Simulation summary

Crystal; Symmetry; Theory; Result
SrAu2Zn; Pnma; r²SCAN; "unscreened plasma energy of the conduction electrons 4.40 eV; smallest principal value of unscreened ħω_p 3.55 eV; Q_LSP (−ε′/ε″) at 633 nm 0.31; solar-weighted absorptance of an optically thick sample 36 %; VLT (10 nm film) 31 %; width of the energy range where the principal components of Re ε differ in sign 0.00 eV"
ThCr2Si2-type SmCo2Si2; -; r²SCAN; "unscreened plasma energy of the conduction electrons 4.07 eV; smallest principal value of unscreened ħω_p 3.40 eV; energy of the lowest plasmon mode 16.88 eV; Q_LSP (−ε′/ε″) at 633 nm 0.10; solar-weighted absorptance of an optically thick sample 47 %; VLT (10 nm film) 39 %"